First-principles data

When tetragonal Cr₅S₄ [I4/m, no. 87] is calculated with PET-OMat-S (machine-learned potential) (remark: not the ground state), the lowest optical phonon at the zone centre (negative if imaginary) is 155.7 cm⁻¹.
We ran MACE-MPA-0 (machine-learned potential) on orthorhombic OS₈W₃ [Cmmm, no. 65] (at 6 gigapascals) and found that its lowest optical phonon at the zone centre (negative if imaginary) is -415.9 cm⁻¹.
We ran PET-OMat-S (machine-learned potential) on orthorhombic Ga₃Hf₂Zr [Cmmm, no. 65] and found that its lowest optical phonon at the zone centre (negative if imaginary) is 103.9 cm⁻¹.
When hexagonal Co₂Ge is calculated with DFT-r2SCAN, the lowest optical phonon at the zone centre (negative if imaginary) is 80.47 cm⁻¹.
When hexagonal Ir₃Zn [P-6m2, no. 187] is calculated with MACE-MPA-0 (machine-learned potential), the lowest optical phonon at the zone centre (negative if imaginary) is 64.52 cm⁻¹.
We ran DFT-r2SCAN on orthorhombic Ag₂CdGeS₂Te₂ [Fmm2, no. 42] and found that its lowest optical phonon at the zone centre (negative if imaginary) is 21.05 cm⁻¹.
When Y2CS [P63/mmc] is calculated with DFT-PBEsol, the lowest optical phonon at the zone centre (negative if imaginary) is 66.96 cm⁻¹.
We ran DFT-r2SCAN on trigonal HgS₄Se₄Zn₇ [P3m1, no. 156] and found that its lowest optical phonon at the zone centre (negative if imaginary) is 17.96 cm⁻¹.